Calculated properties

Calculations on Sc₃RhAl₃Sn₂ (P6̄2m) with r²SCAN+D3(BJ)+SOC (remark: doubtful) yield an electronic DOS in a window of about ±0.2 eV centered on the Fermi energy of 0.289 states/eV per atom.
With r²SCAN, we obtain for Ag₃GeS₄ (Pmn2₁) a computed E_g of 0.00 eV.
With MACE-MPA-0 (machine-learned potential), we obtain for CdSnO₃ (R3c) a C44 of 66.45 GPa, a frequency of the highest optical mode at Γ in the computed cell of 665.0 1/cm, a polycrystalline Poisson's ratio ν (Hill average) of 0.302, a polycrystalline longitudinal sound velocity of 5.722 km/s, an isotropic aggregate V_S of 3.045 km/s and a Debye temperature derived from elastic moduli of 432.6 K. As measured, CdSnO3 (perovskite structure, Pnma) has a longitudinal speed of sound of 6.33 km/s (polycrystal) and a transverse speed of sound of 3.38 km/s (polycrystal).
With PBEsol, we obtain for the (100) surface of CaLa4N4 (I4/m) (8.2 Å film) a WF of 2.11 eV.
With HISS, we obtain for W₅As₄(110) (I4/m) (20.3 Å thick film) a computed E_g of 0.00 eV.
With MS2, we obtain for a neutral Ta antisite on the Nb site (Ta_Nb) (site 2 of 3) in ordered Ta₀.₂₅Nb₀.₇₅P (Cm) (vs. pure elements, 24 atoms/cell) (remark: doubtful: it includes the strain energy of another functional's geometry) a formation energy of 0.14 eV.
Calculations on TiVMoCo (F4̄3m) with r²SCAN+rVV10 yield an electronic DOS in a window of about ±0.4 eV centered on the Fermi energy of 0.714 states/eV per atom.
Calculations on NiCu₂Si(100) (I4̄m2) (9.0 Å thick film) with r²SCAN+rVV10 yield an electronic DOS in a window of about ±0.2 eV centered on the Fermi energy of 0.384 states/eV per atom.
Calculations on ordered PbS₀.₇₅Se₀.₂₅(010) (P2₁/m) (8.4 Å thick film) with r²SCAN yield a surface energy γ of 0.27 J/m².
Calculations on a neutral Cr vacancy (V_Cr) in Ta₄WCr (P4/mmm) (periodic cell with 24 atoms) with HSE06 yield an electronic DOS in a window of about ±0.4 eV centered on the Fermi energy of 0.787 states/eV per atom.
Calculations on ZrAuGa (P63mc) with r²SCAN yield a V/N of 18.6 A^3/atom.
With PBEsol, we obtain for VAu(010) (P2₁/m) (6.9 Å thick film) a surface energy γ of 1.71 J/m².
With r²SCAN, we obtain for a Si atom occupying a Sb lattice site (Si_Sb) (next to 2 Sb and 4 Sn) in SnSb₃ (Pmm2) (on 1 of 24 sublattice sites) (remark: doubtful: the cells may differ in a second way, such as a distortion that only some of them made, so their differences needn't come from the stated change) an electronic DOS in a window of about ±0.4 eV centered on the Fermi energy of 0.413 states/eV per atom.
With PBEsol, we obtain for a neutral O vacancy (site 6 of 12) in PbBi3Fe3TiO12 (P1) (40-atom cell) (remark: not the ground state) a net μ_spin per cell of 27.91 Bohr magnetons and a maximum spin magnetic moment on a single atom of 3.600 Bohr magnetons.
With r²SCAN, we obtain for a neutral O vacancy (V_O) in Na₂SO₃ (P3̄) (vs. pure elements, 36 atoms/cell) a formation energy of 4.03 eV.
Calculations on PtCoRh₃Ni₃ (Pmm2) with r²SCAN yield a computed E_g of 0.00 eV.
Calculations on a Cd atom occupying a Ga lattice site (Cd_Ga) (site 2 of 2) in Ga₃BP₄ (P4̄m2) (on 1 of 12 sublattice sites) with optB88-vdW (remark: doubtful) yield a net μ_spin per cell of 0.257 Bohr magnetons and a maximum spin magnetic moment on a single atom of 0.024 Bohr magnetons.
With PBEsol, we obtain for Ti₂PdSi₂ (P4/mbm) an electronic DOS in a window of about ±0.4 eV centered on the Fermi energy of 0.580 states/eV per atom, a polycrystalline shear modulus in the Voigt-Reuss-Hill approximation of 103.6 GPa, an E_VRH of 258.3 GPa, a C11 of 306.1 GPa, a C12 of 111.4 GPa and a C13 of 118.3 GPa.
With HSE06, we obtain for a neutral Pt interstitial in Sr2PtH4 (I4/mmm) (35-atom cell, from the pure elements) (remark: doubtful: it includes the strain energy of another functional's geometry) a formation energy of -0.57 eV.
With PBEsol, we obtain for CoGa₂(001) (Cmcm) (17.2 Å thick film) a WF of 4.34 eV.
With PBEsol+DMFT, we obtain for FeZn₆ (Fm3̄m) a largest persistent d-electron local moment in the paramagnet of 0.479 Bohr magnetons and a largest equal-time local magnetic moment of any d shell of 1.729 Bohr magnetons.
With PBEsol, we obtain for a (010)-oriented film of Ni₂GaP (~8 Å thick, indexed on the ordered crystal's axes) an electronic DOS in a window of about ±0.2 eV centered on the Fermi energy of 0.564 states/eV per atom.
Calculations on TiV(001) (P4/nmm) (6.4 Å thick film) with r²SCAN+D3(BJ) yield a surface energy γ of 1.92 J/m².
With HSE06, we obtain for Tl substituting for Sn (next to 2 Ge, 1 Si and 1 Sn) in Sn3Ge3Si2 (Pm) (1 in 12) an electronic DOS in a window of about ±0.4 eV centered on the Fermi energy of 0.127 states/eV per atom.
With r²SCAN+D3(BJ)-ATM, we obtain for Ti₇Sn₄(101̄1) (R3̄m) (9.5 Å thick film) a WF of 3.79 eV.
Calculations on YFeIn5 (P4/mmm) with PBEsol yield an electronic DOS in a window of about ±0.4 eV centered on the Fermi energy of 0.469 states/eV per atom and a maximum spin magnetic moment on a single atom of 1.824 Bohr magnetons.
With r²SCAN-L, we obtain for a Mo atom occupying a Ti lattice site (Mo_Ti) (6-fold site) in Ti₃NiGe₂Si₂ (Pm) (on 1 of 12 sublattice sites) (remark: doubtful: it includes the strain energy of another functional's geometry) a substitution energy E_sub of 0.74 eV.
Calculations on a Ta atom occupying a Ca lattice site (Ta_Ca) (11-fold site) in Ca₂AuGe₂ (C2/m) (on 1 of 12 sublattice sites) with HSE06 yield a substitution energy E_sub of 3.07 eV.
With r²SCAN+rVV10, we obtain for melilite-type Ba₂CuGe₂O₇(100) (4.2 Å thick film) a surface energy γ of 0.95 J/m².
With DD-RSH-CAM, we obtain for an Y atom occupying a Ti lattice site (Y_Ti) in ilmenite-type NiTiO₃ (on 1 of 8 sublattice sites) (remark: not the ground state) a computed width of the largest electronic gap close to E_F of 4.277 eV, a computed energy of the lowest unoccupied state relative to the highest occupied state of 0.000 eV, a net μ_spin per cell of 15 Bohr magnetons and a maximum spin magnetic moment on a single atom of 1.811 Bohr magnetons.
With rev-vdW-DF2, we obtain for TaTi₂SnS₈ (P2/m) a ΔE_f of -1.11 eV per atom.
Calculations on MgPt₂Si₂(010) (C2/m) (10.3 Å thick film) with r²SCAN yield a WF of 4.35 eV.